Simulation summary

At the LAK on r²SCAN geometries level, a Ga atom (bonded to 4 O; 3.42 Å from the defect) at interstitial H (charge -1; as a hydroxyl; nearest metals In at 2.5 Å, Zn at 2.5 Å, In at 2.6 Å, In at 2.6 Å and Zn at 2.7 Å) in amorphous phase of In-Ga-Zn-O with 2:1:1 cation stoichiometry (remark: such values missed their lab check; a learned potential made the glass; metals trap two of the electrons, and in HSE06 such forms are almost never as stable as charge +1; the sign means little, as η is near 1) shows a ⁷¹Ga NMR quadrupolar coupling parameter C_Q of 15.0 MHz.
At the HSE06 on r²SCAN geometries level, a Ga atom (bonded to 4 O; 3.03 Å from the defect) at interstitial H (charge -1; as H on metal; nearest metals Ga at 1.6 Å, In at 2.3 Å, Zn at 2.7 Å, Ga at 3.0 Å and Ga at 3.0 Å) in low-density a-InGaZnO4 model with ρ = 4.75 g·cm⁻³ (remark: such values missed their lab check; a learned potential made the glass; usually not the lowest form at this charge; includes a lasting rearrangement of the glass) shows a ⁷¹Ga NMR quadrupolar coupling parameter C_Q of -6.1 MHz.
At the r2SCAN meta-GGA level, a Ga atom (bonded to 5 O at 1.87 to 2.06 Å) in Ga2O3 in the amorphous phase (melt-quench model no. 2, without defects) (remark: such values missed their lab check; a learned potential made the glass) shows a ⁷¹Ga NMR quadrupolar coupling parameter C_Q of 10.0 MHz and a η (EFG) of 0.80.
At the LAK on r²SCAN geometries level, a Ga atom (bonded to 4 O at 1.83 to 1.88 Å) in a-Ga-Zn-O (cation ratio Ga:Zn = 1:1) (melt-quench model no. 1, without defects) (remark: such values missed their lab check; a learned potential made the glass) shows a ⁷¹Ga NMR quadrupolar coupling parameter C_Q of 20.4 MHz.
According to r²SCAN with semicore states, a Ga atom (bonded to 4 O at 1.87 to 1.92 Å) in amorphous phase of In-Ga-Zn-O with 1:2:1 cation stoichiometry (melt-quench model no. 4, without defects) (remark: such values missed their lab check; a learned potential made the glass) has a ⁷¹Ga NMR quadrupolar coupling parameter C_Q of -12.8 MHz.
At the LAK on r²SCAN geometries level, a Ga atom (neighbours O at 1.81, 1.81 and 1.84 Å; H at 1.73 Å; nearest metal Zn at 2.72 Å; 1.73 Å from the defect) at an O vacancy holding two H (charge 0; as two H on metals; the missing O was bonded to 1 Ga and 2 Zn; nearest metals Zn at 1.8 Å, Zn at 1.9 Å, Ga at 2.4 Å, Zn at 3.3 Å and Ga at 3.3 Å) in amorphous In-Ga-Zn oxide (In:Ga:Zn = 1:1:4) (remark: such values missed their lab check; a learned potential made the glass) shows a ⁷¹Ga NMR quadrupolar coupling parameter C_Q of 18.4 MHz and a η (EFG) of 0.61.
At the LAK on r²SCAN geometries level, a Ga atom (bonded to 4 O; 3.85 Å from the defect) at an O vacancy (charge 0; the missing O was bonded to 2 Ga and 1 Zn; nearest metals Ga at 1.5 Å, Ga at 1.8 Å, Zn at 2.7 Å, Ga at 3.4 Å and Zn at 3.5 Å) in amorphous In-Ga-Zn oxide (In:Ga:Zn = 1:3:2) (remark: such values missed their lab check; a learned potential made the glass) shows a ⁷¹Ga NMR quadrupolar coupling parameter C_Q of -17.7 MHz.
According to HSE06 on r²SCAN geometries, a Ga atom (bonded to 4 O at 1.80 to 1.88 Å) (the higher in coupling of 2 such) in a-In-Ga-O (cation ratio In:Ga = 1:5) (melt-quench model no. 1, without defects) (remark: such values missed their lab check; a learned potential made the glass) has a ⁷¹Ga NMR quadrupolar coupling parameter C_Q of -16.7 MHz.